Computed values

Within PBEsol, Hf4CB (I41md) is found to have a density of states within about 0.4 eV of the Fermi level of 0.741 states/eV per atom.
Br6K2LiSc (I4/m) (+1.5% biaxial strain parallel to (001)) was studied in r2SCAN, where its volume equals 30.1 Å³ per atom.
Within HSE06, CdCs4Ge2Zn (C2/m) (-1.5% biaxial strain parallel to (001)) is found to have a calculated smallest direct gap of 0.865 eV.
Within r2SCAN, Al3In9O2 (P-3m1) is found to have a density of states within about 0.4 eV of the Fermi level of 0.360 states/eV per atom.
Au4Ga3P3 (P3m1) was studied in AM05, where its volume equals 18.6 Å³ per atom.
Co3Ga (Pm-3m) was studied in OFR2, where its magnetic moment equals 1.03 μB per atom.
Co4Cu (I4/m) was studied in BEEF-vdW, where its density of states within about 0.2 eV of the Fermi level equals 0.903 states/eV per atom, its spin polarisation near the Fermi level equals -66.66 % and its largest spin moment on one atom equals 1.610 μB.
Within DD-r²SCANH, CdCoCsH6 (P312) (at p = 6 GPa) is found to have a calculated smallest direct gap of 4.917 eV.